Cl6IrNaRb2 (Fm-3m) by vdW-DF3-opt2 -> bulk modulus K 28 GPa
Se2Ta (R-3m) by LDA (remark: without LO-TO splitting) -> top zone-centre optical mode 273 cm⁻¹
AuCuIn2Te4 (I-4) by LDA -> volume 30.9 A^3/atom
As2CaCoRu (I-4m2) by r2SCAN -> ρλ along the c-axis 17.05 10⁻¹⁶ Ω m²
ordered Ba2Sb0.5P0.5 (Cmcm) by HSE06 (remark: doubtful: the cell and its end members may not have kept one structure) -> energy of mixing ΔE_mix (reference states: Ba2Sb and Ba2P, both in space group I4/mmm) 26.71 meV per atom
GaMnPtRh (F-43m) by PBEsol -> net magnetic moment μ 1.13 μB per atom
Ge6PbSi (I-4), +1% (001) biaxial strain by r2SCAN -> near-Fermi-level density of states (DOS, window half-width ≈ 0.2 eV) 0.012 states/eV per atom, strain-induced change in total energy 1.783 meV per atom, average in-plane stress (σ_xx + σ_yy)/2 (tensile > 0) 1.156 GPa
AuCuEr2 (Fm-3m) by r2SCAN -> net magnetic moment μ 1.42 μB per atom
V10InGa (C2/m) by optB86b-vdW -> near-Fermi-level density of states (DOS, window half-width ≈ 0.4 eV) 1.013 states/eV per atom
Ag2HgGeS4 (I-42m), -3% biaxial strain in the (001) plane, other dimensions held by PET-OMAD-S (machine-learned potential) (remark: without LO-TO splitting) -> top zone-centre optical mode 397 cm⁻¹
MgO4Ti2 (Fd-3m), +2% (110) biaxial strain by TM -> volume 11.1 A^3/atom
Ba2CdAl2O6 (C2/m) by PBEsol+D3(BJ) -> E_f -2.47 eV per atom
ordered In0.5Ga0.5Y2N3 (Cm) by PET-OMat-S (machine-learned potential) -> polycrystalline shear modulus in the Voigt-Reuss-Hill approximation 46.18 GPa, Young's modulus E in the Hill approximation 122.9 GPa, ν_H 0.331, longitudinal sound velocity v_l (polycrystalline) 5.843 km s⁻¹, polycrystalline transverse sound velocity 2.936 km s⁻¹, Debye characteristic temperature from elastic data 388.1 K
Mo2RuAl9 (P312) by PET-MAD-S 1.6 (machine-learned potential) -> volume 14.9 A^3/atom
ordered PbSi0.25Ge0.75 (P3m1) by r2SCAN -> E_f 0.27 eV per atom
CdI6Pb2 (P-31m) by LDA -> volume 36.5 A^3/atom
As2TaY2Zr (Immm) by LDA -> near-Fermi-level density of states (DOS, window half-width ≈ 0.4 eV) 0.718 states/eV per atom, energy of mixing ΔE_mix (reference states: YZrAs and YTaAs, both in space group I4/mmm) 15.05 meV per atom
TaTi3Si2Ge2 (Pm) by PBEsol -> volume 15.2 A^3/atom
CaInSSe (R3m), constrained to the CaYSeS lattice by r2SCAN+SOC -> calculated E_g 0.00 eV
CdMgTe3Zn (Cm) by HSE06 -> volume 32.6 A^3/atom
Mn4ScTi (F-43m) by r2SCAN+rVV10 (remark: doubtful) -> near-Fermi-level density of states (DOS, window half-width ≈ 0.2 eV) 1.036 states/eV per atom, spin polarisation near the Fermi level -54.52 %, largest local spin magnetic moment μ_spin 3.476 μB
Br4F4Pb3Sn (Cm) by SOGGA -> one-third of the trace of the high-frequency dielectric tensor 5.149, zero-frequency electronic refractive index (directional average) 2.269
F3GeLi (R3m) by r2SCAN -> volume 13.1 A^3/atom
MgMoN2 (P63/mmc), -1% uniaxial deformation along [0001] by r2SCAN -> mean strain normal to the load axis 0.123 %
Cr4NbTi (F-43m) by PBEsol -> volume 13.2 A^3/atom
Mo2InC (P-6m2) by HSE06 -> calculated E_g 0.00 eV
HfNb2Te6 (P-31m) by HSE06+D3(BJ) -> volume 24.8 A^3/atom
AsGa4N2P (R3m), constrained to the Al4N2PAs lattice by HSE06 -> calculated E_g 0.00 eV
MoPd4 (I4/m), +2% (001) biaxial strain by HSE06 -> near-Fermi-level density of states (DOS, window half-width ≈ 0.2 eV) 0.600 states/eV per atom, strain-induced change in total energy 6.364 meV per atom, average in-plane stress (σ_xx + σ_yy)/2 (tensile > 0) 3.421 GPa
Co2Ni3RhZn6 (Immm) by r2SCAN -> near-Fermi-level density of states (DOS, window half-width ≈ 0.4 eV) 0.583 states/eV per atom, highest zone-center phonon frequency of the computed cell 281.5 cm⁻¹, energy of mixing ΔE_mix (reference states: RhNiZn2 and CoNiZn2, both in space group Fm-3m) 5.285 meV per atom
LaScCu2O4 (P-3m1) by r2SCAN -> frequency of the lowest Γ-point optical mode (negative values denote imaginary frequencies) 37.42 cm⁻¹
Al2NP (P4/mmm) by r2SCAN -> ρ_calc 3.309 g/cc, average nearest-neighbor distance ⟨d_NN⟩ 2.300 Å, average distance between N and its 6 nearest neighbours 2.316 Å, average distance between P and its 6 nearest neighbours 2.316 Å